r2SCAN+SOC predicts that holes in AsCa$_{2}$I (space group R$\bar{3}$m) has a maximum power factor per unit relaxation time (PF/τ) at 300 K of 6.7 ×10¹⁰ W/(m K² s), a maximum power factor per unit relaxation time (PF/τ) at 600 K of 25 ×10¹⁰ W/(m K² s) and a maximum power factor per unit relaxation time (PF/τ) at 900 K of 43 ×10¹⁰ W/(m K² s).
r2SCAN+SOC predicts that holes in chalcopyrite CdSb$_{2}$Si (remark: The undoped crystal's own electrons and holes change the coefficient by 10 μV/K or more up to 10¹⁹ per cm³ at 900 K, and the second set's often at heavier doping and lower temperature too. Those values hang on the gap, and on giving electrons and holes the same relaxation time. r2SCAN usually makes a gap too narrow. HSE06 gives these bands a gap of 0.84 eV) has a (PF/τ)_max (300 K, abs(S) ≥ 100 μV/K) of 3.9 ×10¹⁰ W/(m K² s) and a (PF/τ)_max (600 K, abs(S) ≥ 100 μV/K) of 16 ×10¹⁰ W/(m K² s).
HSE06+SOC gives electrons in SrS (space group Pm-3m) a maximum power factor per unit relaxation time (PF/τ) at 300 K of 11 ×10¹⁰ W/(m K² s), a maximum power factor per unit relaxation time (PF/τ) at 600 K of 38 ×10¹⁰ W/(m K² s) and a maximum power factor per unit relaxation time (PF/τ) at 900 K of 72 ×10¹⁰ W/(m K² s).
HSE06+SOC gives conduction electrons in LaMgSn$_{2}$ (space group I$\bar{4}$2m) a maximum power factor per unit relaxation time (PF/τ) at 300 K of 0.10 ×10¹⁰ W/(m K² s) and a maximum power factor per unit relaxation time (PF/τ) at 600 K of 0.0061 ×10¹⁰ W/(m K² s).
r2SCAN+SOC gives electron transport in double perovskite Cs2NaScF6 (remark: The electrons are so heavy that they may hop rather than move in bands, which the calculation assumes) a maximum power factor per unit relaxation time (PF/τ) at 300 K of 8.3 ×10¹⁰ W/(m K² s), a maximum power factor per unit relaxation time (PF/τ) at 600 K of 5.5 ×10¹⁰ W/(m K² s) and a maximum power factor per unit relaxation time (PF/τ) at 900 K of 3.9 ×10¹⁰ W/(m K² s).
HSE06+SOC predicts that holes in clinopyroxene O$_{3}$SiZn has a maximum power factor per unit relaxation time (PF/τ) at 300 K of 14 ×10¹⁰ W/(m K² s), a maximum power factor per unit relaxation time (PF/τ) at 600 K of 20 ×10¹⁰ W/(m K² s) and a maximum power factor per unit relaxation time (PF/τ) at 900 K of 21 ×10¹⁰ W/(m K² s).
HSE06+SOC predicts that holes in KNO3 (space group R3m) has a maximum power factor per unit relaxation time (PF/τ) at 300 K of 9.8 ×10¹⁰ W/(m K² s), a maximum power factor per unit relaxation time (PF/τ) at 600 K of 19 ×10¹⁰ W/(m K² s) and a maximum power factor per unit relaxation time (PF/τ) at 900 K of 20 ×10¹⁰ W/(m K² s).
r2SCAN+SOC gives conduction electrons in AlCuS$_{4}$Zr (space group Imma) (remark: The undoped crystal's own electrons and holes change the coefficient by 10 μV/K or more up to 10¹⁸ per cm³ at 300 K, up to 10¹⁹ at 600 K and up to 10¹⁹ at 900 K, and the second set's often at heavier doping and lower temperature too. Those values hang on the gap, and on giving electrons and holes the same relaxation time. r2SCAN usually makes a gap too narrow. HSE06 gives these bands a gap of 0.86 eV) a (PF/τ)_max (300 K, abs(S) ≥ 100 μV/K) of 2.1 ×10¹⁰ W/(m K² s), a (PF/τ)_max (600 K, abs(S) ≥ 100 μV/K) of 7.1 ×10¹⁰ W/(m K² s) and a (PF/τ)_max (900 K, abs(S) ≥ 100 μV/K) of 19 ×10¹⁰ W/(m K² s).